r²SCAN+rVV10//rev-vdW-DF2 gives the formation of Al* and F* from AlF* on a Ni2Al3(10-11) slab with Al termination (remark: this method puts whole depositions too far uphill) a ΔE_rxn (species adsorbed separately) of -0.27 eV.
optB88-vdW//rev-vdW-DF2 gives AlH(CH3)2* dissociating to AlH(CH3)* + CH3* on Al/Cu-terminated θ-CuAl2 (101) (remark: this method puts whole depositions too far uphill) a ΔE_rxn (species adsorbed separately) of 0.00 eV.
rev-vdW-DF2//r²SCAN+rVV10 predicts that the etch step (*Si)2(*SiH)SiH + Br(g) → (*Si)2(*SiH)Si• + HBr(g) (Br• taking H) on Si(100)-(2×1), with one H on each dimer atom (1.18 nm² cell) (remark: not checked against measurements; without the halogen atom's spin-orbit coupling) has a ΣE(isolated products) − ΣE(isolated reactants) of -0.52 eV.
r²SCAN+rVV10//rev-vdW-DF2 predicts that the elementary step SiF3* → SiF2* + F* on the Si-terminated (210) surface of HfSi (cell with b < c < a) (remark: not checked against measurements) has a ΔE_rxn (species adsorbed separately) of 0.08 eV.
r²SCAN+rVV10 predicts that the etch step *OH + *OH → *O + H2O(g) (H2O forming from OH and a neighbouring OH; once the site has reacted with 2 HCl) on clean bixbyite In2O3(111) surface (1.78 nm² cell) (remark: not checked against measurements; the initial surface may have a lower form) has a ΔEr (final state: separated products) of 2.86 eV.
rev-vdW-DF2 gives the formation of Ni(CH2CHCH2)* and cyclo[CCHCHCHCH]* from Ni(cyclo[CCHCHCHCH])(CH2CHCH2)* on the NiAl(100) surface terminated by Al atoms (remark: this method puts whole depositions too far uphill; an adsorbate's ring lies on the surface, and has nearly left its metal) a ΔE_rxn (species adsorbed separately) of -0.47 eV.
optB88-vdW//rev-vdW-DF2 predicts that the dissociation of adsorbed CH3CHCH into adsorbed CH2CHCH and H on Ir(100) (remark: not checked against measurements) has a ΔE_rxn (species adsorbed separately) of -0.55 eV.
HSE06-D3(BJ)//r²SCAN+rVV10 gives the reaction Si2Cl6(g) → SiCl3* + SiCl3* (dissociative adsorption) at the two atoms of one dimer (bare Ge and bare Ge) on otherwise H-saturated Ge(001)(2×1) (2.56 nm² cell) (remark: not checked against measurements; other bonds change too) a product energy referenced to the separated reactants of -2.78 eV.
rev-vdW-DF2 on r²SCAN+rVV10 geometries predicts that the reaction Si-O + HCl → Si-Cl + H-O of one molecule with one Si-O bond in Hf2Si2O5N2 in the amorphous state (at one 1.62 Å bond picked as typical, with the attacked Si bonded to 4 O, and the leaving O to 1 Si and 2 Hf at angles of 125° and 126° to the bond) (remark: the same calculation in r2SCAN+rVV10 missed its lab check on reaction energies; a learned potential made the glass; other bonds change too; the search is unsure in glasses with a metal; the molecule falls apart with no barrier; the attacked bond doesn't fully break) has a ΔEr with respect to the isolated gas molecule and the empty glass host (exothermic if < 0) of 2.63 eV.
optB88-vdW//rev-vdW-DF2 predicts that the surface reaction CH3CH2CH* → CH3CH2C* + H* over η2-CuAl(001) (Al/Cu termination, b < c < a setting) (remark: not checked against measurements) has a ΔE_rxn (species adsorbed separately) of 0.55 eV.
RPBE//rev-vdW-DF2 predicts that the reaction C6H6* → cyclo[CCHCHCHCHCH]* + H* on Si/Ti-terminated C54-TiSi2(131) (axes a < b < c) (remark: not checked against measurements) has a ΔE_rxn (species adsorbed separately) of 0.29 eV.
RPBE//r²SCAN+rVV10 gives the etch step (*NH)2(*O)Si(OH) + HCl(g) → (*NH)2(*O)SiCl + H2O(g) (HCl replacing OH) on amorphous Si2N2O terminated with 1.7 NH2, 3.4 OH and 3.4 NH groups per nm² (at the Si that starts bonded to O at 1.62, O at 1.66, N at 1.70 and N at 1.73 Å, whose 1.62 Å bond breaks, 1.18 nm² cell) (remark: not checked against measurements; its edge-sharing tetrahedra may be unusually reactive; one patch of a glass that a learned potential made; one site of one small amorphous model; the surface is metastable, as it has a lower form) a ΣE(isolated products) − ΣE(isolated reactants) of 0.19 eV, a reaction energy before product desorption (relative to isolated reactants) of 0.10 eV and a desorption energy E_des of the volatile product of 0.09 eV.